Simulation summary

SrPbW2Se8 [I-4]
functional: r2SCAN
volume per atom: 29.8 Å³ per atom

GdMnSi [P4/nmm], +0.5% biaxial strain in the (100) plane
functional: PET-OMat-S (machine-learned potential)
strain energy per atom: 0.352 meV/atom
avg. in-plane stress (+ = tension): 0.581 GPa

MoMnAs [P4/nmm]
functional: LDA
remark: not the ground state
magnetic moment: 0.79 Bohr magnetons per atom

Zn2Ti2SnO8 [C2/m]
functional: PBEsol
bulk elastic modulus: 141 GPa

FeSb2O6 [P42/mnm]
functional: TM
magnetic moment: 0.46 Bohr magnetons per atom

Cu2ZnGeS2Se2 [Fmm2]
functional: LDA
volume per atom: 19.7 Å³ per atom

ZnPbTe2 [P4/mmm]
functional: optB88-vdW
second-order elastic constant C13: 16.03 GPa
second-order elastic constant C33: 106.1 GPa
second-order elastic constant C44: 13.44 GPa
Poisson's ratio from the Hill-averaged bulk and shear moduli: 0.292
longitudinal wave speed cL in a polycrystal: 3.268 km s⁻¹
polycrystalline transverse sound velocity: 1.770 km s⁻¹

SrCa2PbTe4 [P2/m]
functional: HSE06
calculated band-gap energy: 2.71 eV

Sr3Ni [P6322]
functional: r²SCAN+rVV10
calculated band-gap energy: 0.00 eV

arsenopyrite-type RhSb2, +1.2% uniaxial strain along [100]
functional: PET-MAD-S 1.6 (machine-learned potential)
strain energy per atom: 1.487 meV/atom
tension-positive uniaxial stress: 1.786 GPa

C28H12F4N4O2S2 [P-1], at 4 GPa
functional: HSE06+D3(BJ)
calculated band-gap energy: 0.76 eV

VTaFe4 [F-43m]
functional: SCAN
remark: doubtful: the cells may be in different spin or electronic states, so their differences needn't come from the stated change
magnetic moment: 1.59 Bohr magnetons per atom

SnMgO2 [P21/m]
functional: HSE06@PBE
calculated band-gap energy: 2.67 eV

Sc4AgNi2Hg [R-3m]
functional: LDA
remark: doubtful: it includes the strain energy of another functional's geometry
E_form: -0.41 eV atom⁻¹

SnSi4C5 [R3m]
functional: optB88-vdW
calculated minimum direct band gap: 2.699 eV

Ag2Li2TiS4 [I-42m], +2% uniaxial strain along [001]
functional: r2SCAN
strong-absorption onset (α = 10 μm⁻¹): 2.509 eV
spectral reflectance at 589 nm: 24.11 %
589 nm refractive index: 2.929
extinction coefficient κ (λ = 589 nm): 0.001
193 nm refractive index: 2.048
extinction coefficient κ (λ = 193 nm): 0.968

SrP3 [C2/m]
functional: LDA
calculated band-gap energy: 0.00 eV

Ti2Mo2CN [Imm2], -4.5% biaxial strain in the (100) plane
functional: r2SCAN
calculated band-gap energy: 0.00 eV

NbCoNO [P4/nmm]
functional: PBEsol
volume per atom: 9.2 Å³ per atom

Sc5Sb4S [I4/m]
functional: PET-OMat-S (machine-learned potential)
arithmetic mean of the Voigt and Reuss shear moduli: 37.40 GPa
Hill-averaged Young's modulus: 94.91 GPa
second-order elastic constant C11: 143.9 GPa
second-order elastic constant C12: 41.86 GPa
second-order elastic constant C13: 22.45 GPa
second-order elastic constant C33: 154.7 GPa

RaSiCl6 [R-3]
functional: PBEsol
E_form: -1.65 eV atom⁻¹

BaCuAg2In [I4mm], +3% uniaxial strain along [001]
functional: PET-OMat-S (machine-learned potential)
volume per atom: 25.2 Å³ per atom

Nb2TaMoSe8 [Pmm2]
functional: r²SCAN+D3(BJ)
average DOS within approximately ±0.4 eV of the Fermi level: 0.581 states/eV per atom

Tb2O2Te [I4/mmm]
functional: SevenNet-l3i5 (machine-learned potential)
E_form: -2.97 eV atom⁻¹